Computed values

tetragonal Ca2Pt3GaSi4 (P-4m2) by r2SCAN → DOS at EF with SOC 0.36 per eV per atom